DFT results

Sn at the bcc Mo Σ9 (114)[1$\bar{1}$0] symmetric tilt GB, replacing molybdenum 1.3 Å from the grain-boundary plane, one solute atom for every 0.84 nm² by r2SCAN meta-GGA (remark: this method missed its lab check) -> segregation energy ΔE$_{seg}$ from a bulk Mo substitutional site (negative if bound) -0.30 eV
Sn at the Mo/β-Si$_{3}$N$_{4}$ coincidence phase boundary, (110) plane of Mo against (0001) plane of β-Si$_{3}$N$_{4}$, substitutional solute on the Mo sublattice at 1.1 Å from the interfacial plane, 1.05 nm² per solute, 15:2 supercell matching, rotation 19.5°, in-plane strain in Si$_{3}$N$_{4}$ of 3.6% and 1.5% by r2SCAN meta-GGA (remark: not checked against measurements; an idealized interface, with no sites tried inside the Si3N4) -> segregation energy ΔE$_{seg}$ from a bulk Mo substitutional site (negative if bound) -0.22 eV
Co at the coincidence interface of Mo(001) with TiN(001), substituting for Mo 1.8 Å from the interface plane, one solute atom per 0.79 nm², matched at 8:9 surface cells, rotated by 45°, TiN strained by -0.7% and -0.7% by r2SCAN meta-GGA (remark: not checked against measurements; an idealized interface, with no sites tried inside the TiN) -> segregation energy ΔE$_{seg}$ from a bulk Mo substitutional site (negative if bound) -2.14 eV
interfacial Co in the Mo(110)/SiO$_{2}$(0001) coincidence interface (crystalline SiO$_{2}$, α-quartz structure, O-terminated), 1 solute per 1.19 nm², 17:6 surface unit cell match, twist angle 4.7°, SiO$_{2}$ strain -0.9% and -4.3% by DFT (PBEsol) (remark: not checked against measurements; an idealized interface, with no sites tried inside the SiO2; the partner has distorted) -> solute binding energy at the most stable site relative to a substitutional site in bulk Mo, negative if bound -1.21 eV
Al at the coincidence interface of Mo(110) with N-terminated wurtzite AlN(000-1), one solute atom per 0.84 nm², matched at 6:5 surface cells, rotated by 19.5°, AlN strained by 1.4% and -0.6% by DFT (PBEsol) (remark: not checked against measurements; an idealized interface, with no sites tried inside the AlN) -> solute binding energy at the most stable site relative to a substitutional site in bulk Mo, negative if bound -0.16 eV
Ta at the coincidence interface of Mo(110) with Si-terminated 3C-SiC(111), substituting on the most open Mo site, one solute atom per 0.84 nm², matched at 6:5 surface cells, rotated by 19.5°, SiC strained by 2.3% and 0.2% by r2SCAN meta-GGA (remark: not checked against measurements; an idealized interface, with no sites tried inside the SiC) -> segregation energy ΔE$_{seg}$ from a bulk Mo substitutional site (negative if bound) 0.03 eV
W solute atom at a CSL interface of Mo(110) and Ti(0001), 1.05 nm² of interface per solute atom, supercell with 15:14 surface cells, rotation angle 0.4°, in-plane strains in Ti of 1.4% and -0.6% by RPBE (remark: not checked against measurements; an idealized interface, with no sites tried inside the Ti; the partner has distorted; a lower, rearranged form isn't counted) -> solute binding energy at the most stable site relative to a substitutional site in bulk Mo, negative if bound -0.30 eV
Cu at the coincidence interface of Mo(110) with Ta-terminated WC-type TaN(0001), one solute atom per 1.05 nm², matched at 15:14 surface cells, rotated by 0.4°, TaN strained by 1.4% and -0.7% by r2SCAN meta-GGA (remark: not checked against measurements; an idealized interface, with no sites tried inside the TaN) -> solute binding energy at the most stable site relative to a substitutional site in bulk Mo, negative if bound -0.38 eV
Mg at the coincidence interface of Mo(110) with Ru(0001), substituting on the most compressed Mo site, one solute atom per 1.05 nm², matched at 15:16 surface cells, rotated by 24.7°, Ru strained by 3% and 0.9% by r2SCAN meta-GGA (remark: not checked against measurements; an idealized interface, with no sites tried inside the Ru) -> segregation energy ΔE$_{seg}$ from a bulk Mo substitutional site (negative if bound) -0.16 eV